Simulation summary

- Hf3ZrZn2In5 in Pm: PET-OMat-S (machine-learned potential) incompressibility 89 GPa
- Mg3PdAu in Cmcm: PET-OMat-S (machine-learned potential) incompressibility 68 GPa
- cubic CaSiO3 perovskite in Pm-3m: r2SCAN incompressibility 244 GPa [lab value: bulk modulus = 232 GPa (perovskite, 298 K, isothermal)]
- Sc4Mo4B5C in P1: PET-OMAD-S (machine-learned potential) incompressibility 130 GPa
- ordered Cs2.5K0.5H2F in C2/m: PET-MAD-S 1.6 (machine-learned potential) incompressibility 13 GPa
- YInSnBr6 in P312: r2SCAN incompressibility 15 GPa
- Cu4ZrSnS6 in Cm: PET-MAD-S 1.6 (machine-learned potential) incompressibility 74 GPa
- LaRu2GeSi in I4mm: PET-MAD-S 1.6 (machine-learned potential) incompressibility 94 GPa
- Nb6VPt in I4/mmm: PET-OMAD-S (machine-learned potential) incompressibility 171 GPa
- double perovskite Cs2NaYCl6: SevenNet-0 (machine-learned potential) incompressibility 18 GPa
- Y3Pd2Ga in P4/mmm: r2SCAN incompressibility 85 GPa
- Mn5Fe in Cmmm: MEAM (force field) incompressibility 141 GPa
- BaY2O2 in I4/mmm: SevenNet-0 (machine-learned potential) (remark: doubtful: it relaxed to a cell whose proportions differ from the given one's by over 8%) incompressibility 41 GPa
- ScHfCu in P4/nmm: PET-MAD-S 1.6 (machine-learned potential) incompressibility 82 GPa
- MnFeAu4Ag12 in P-1: MACE-MPA-0 (machine-learned potential) incompressibility 92 GPa
- YZrN2 in R-3m: PBEsol incompressibility 220 GPa
- Co2WSi2 in Fmmm: HSE06 incompressibility 256 GPa
- Zr2ZnIn in P4/mmm: PBEsol incompressibility 107 GPa
- ZrPdIn5 in P4/mmm: PET-MAD-S 1.6 (machine-learned potential) incompressibility 70 GPa
- La4Te2SeS in P2/m: PBEsol incompressibility 70 GPa
- ordered Cd0.25Zn0.5Hg0.25S0.75Se0.25 in P1: MACE-MPA-0 (machine-learned potential) incompressibility 53 GPa
- CaCoGa4 in Cmcm: PBEsol incompressibility 78 GPa
- Rb2Cd2SSe2 in C2/m: PBEsol incompressibility 23 GPa
- Y2Cu3Al2 in C2/m: PET-MAD-S 1.6 (machine-learned potential) incompressibility 78 GPa